First-principles data

compound; space group; case; method; result; measured
Ni5InAl4; P4/mmm, No. 123; -; r2SCAN meta-GGA; total magnetic moment per atom 0.00 μB per atom; -
NiAs2O6; P-31m, No. 162; -; r2SCAN meta-GGA; computed minimum vertical gap between the valence and conduction bands 3.02 eV; -
Al2Ge4O11; P-1, No. 2; -; r2SCAN+rVV10; "modulus of rigidity 102 GPa; E 259 GPa"; -
Cr2Sb2O11; R32, No. 155; -; r2SCAN+U; bulk modulus B 23 GPa; -
zirconium monogermanide (ZrGe); Pnma, No. 62; (210) slab; r2SCAN meta-GGA; surface energy 1.21 J/m2; -
LiBC; P63/mmc; -; r2SCAN meta-GGA; largest principal value of the r2SCAN BTE lattice thermal conductivity tensor at 300 K 129.17 W/m-K; -
fluorite cadmium fluoride; Fm-3m, No. 225; -; rev-vdW-DF2; formation energy per atom -2.27 eV/atom; formation enthalpy = -700.4 kJ/mol (C1 (fluorite), 298.15 K)
BaMnTeO6; P-31c; -; r2SCAN meta-GGA; formation energy per atom -2.03 eV/atom; -
SrPbO2; C2/c, No. 15; -; HSE06 hybrid DFT; computed Eg 2.16 eV; -
B19 MoRh; -; -; a learned potential, in random cells that it relaxed and DFT didn't; MLIP ordering energy (MLIP-relaxed cells, no DFT relaxation) 122 meV atom⁻¹; -
Ag2BiO3; Pnn2; -; r2SCAN meta-GGA; total (electronic + ionic) dielectric constant 21.3; -
Tl4Si5O12; C2/c, No. 15; -; HSE06 hybrid DFT; computed Eg 4.14 eV; -
Ag2SnSe2S; Cmc21, No. 36; -; HSE06 hybrid DFT; computed Eg 0.81 eV; -
Ca3SnSe4; R-3m, No. 166; -; optB86b-vdW; formation energy per atom -1.68 eV/atom; -
Cu2HgSiTe2Se2; Fmm2; (111) surface; r2SCAN+rVV10; surface energy 0.47 J/m2; -
Y3CoO6; R-3, No. 148; -; HSE06 hybrid DFT; "computed minimum vertical gap between the valence and conduction bands 4.51 eV; computed energy gap including spin-orbit interaction 4.50 eV"; -